Calculated properties

crystal & system & theory & final N$_{vac}$(Se) & final N$_{vac}$(W) & number of surviving interstitials, off-site atoms and antisites & number of atoms that replaced another atom of the same element & final distance of the primary recoil atom from its original lattice site [angstrom] \\
\hline
Se$_2$W & W PKA, polytype 2H, knock-on atom with 6 bonds to Se, 150-atom box at 0 K, r2SCAN+rVV10 cell parameters, knock-on direction roughly 3° from [0001] and 48° away from heading toward a bonded neighbor, Se atom 4.9 Å ahead lying 0.2 Å off the launch axis, initial kinetic energy 17.2 eV, one simulation & r²SCAN molecular dynamics & 0.00 & 1 & 1 & 0.00 & 2.5 \\